Pt2B in Cmcm, (111) surface
functional: r²SCAN+rVV10
vacuum work function: 5.38 eV

Ba5Ti4O11(O2)2 in C2/m, No. 12
functional: hybrid DFT (HSE06)
computed VBM–CBM gap: 2.78 eV

ScV5O14 in P4/n, No. 85
functional: r²SCAN+U
average volume per atom: 13.7 Å³/atom

CeCuSb in P63/mmc
functional: DFT (r2SCAN)
E_f: -0.87 eV atom⁻¹

monoclinic CoGe(110) slab in C2/m, No. 12, non-spin-polarized
functional: RPBE
surface formation energy: 1.30 J/m²

Na3(CO3)F in R-3c, No. 167
functional: r²SCAN+rVV10
mass per unit volume: 2.83 g/cc
energy above the lowest-energy combination of other phases: 4 meV atom⁻¹
atomization energy per atom: 4.74 eV atom⁻¹

Na5TlO4 in Pbca, No. 61
functional: DFT (r2SCAN)
average volume per atom: 15.4 Å³/atom

IrIn3 in Pnma, No. 62
functional: DFT (r2SCAN)
E_f: -0.27 eV atom⁻¹

NaSi19C18H15 in P1, No. 1
functional: hybrid DFT (HSE06)
computed minimum direct band gap: 2.92 eV

LiNdSi(001) slab in P4/nmm, No. 129, slab: large
functional: RPBE
energy of hydrogen adsorption with the revised Perdew–Burke–Ernzerhof (RPBE) functional: 0.17 eV
ΔE_ads(CO) at the RPBE level: -0.61 eV
RPBE adsorption energy of H relative to that of CO: 0.78 eV

Rb3Zn4InF12 in Im-3m
functional: r²SCAN+rVV10
average volume per atom: 13.7 Å³/atom

Ca2NF in Pnma, No. 62
functional: revTPSS
mass per unit volume: 3.05 g/cc

Ta8AsS in Pmma, No. 51, non-spin-polarized
functional: DFT (r2SCAN)
average volume per atom: 17.9 Å³/atom

Ba2CdN2 in I4/mmm
functional: DFT (r2SCAN)
net magnetization: 0.00 μB/atom

Cd2Be3Se4S(110) slab in Cmc21, No. 36
functional: r²SCAN+rVV10
surface formation energy: 0.57 J/m²

Sr15Ta8MoO24N8 in P1, No. 1
functional: hybrid DFT (HSE06)
computed VBM–CBM gap: 1.53 eV

Ga11N11HF(010) slab in Pmn21, No. 31
functional: band alignment in G0W0 (on r²SCAN's bands)
IP (G0W0): 9.09 eV
EA (G0W0): 5.39 eV

AgZnGaS3 in Cm
functional: r²SCAN+rVV10
mass per unit volume: 4.55 g/cc
energy above the lowest-energy combination of other phases: 22 meV atom⁻¹
atomization energy per atom: 3.55 eV atom⁻¹

Na2CuVO4 in Pc, No. 7
functional: DFT (r2SCAN)
mass per unit volume: 3.49 g/cc
energy above the lowest-energy combination of other phases: 41 meV atom⁻¹
atomization energy per atom: 4.77 eV atom⁻¹

KMg3SbTe2 in P63mc, No. 186
functional: DFT (r2SCAN)
average volume per atom: 33.1 Å³/atom

CoTi3TaO10 in C2/m, No. 12
functional: DFT (r2SCAN)
E_f: -2.89 eV atom⁻¹

RbY2Sc2Hf2B10O2 in P-6m2, No. 187
functional: DFT (r2SCAN)
percentage of total facet area from the dominant form in the equilibrium morphology: 81 %
crystal elongation from the Wulff construction: 1

MnCo3Si4 in R3, No. 146
functional: DFT (r2SCAN)
average vacancy-set energy: 1.01 eV

ThTi2O6 in P-31m, No. 162
functional: an optimally tuned hybrid with spin-orbit coupling
computed VBM–CBM gap: 5.19 eV